Calculations on a C atom (bonded to 3 H and F) of intact adsorbed CH3F on amorphous HfO2 with 6.7 OH per nm² (coverage 0.84 per nm²) with PBEsol ΔSCF on r2SCAN+rVV10 geometries (remark: its lab check passed, but had no case like this; one small patch, and a learned potential made the glass; less sure, as electrons probably drifted into a level that the hole pulls down) yield a core-level C 1s binding energy (from the vacuum level of the adsorbate-free surface, calibrated to one measured line) of 292.23 eV.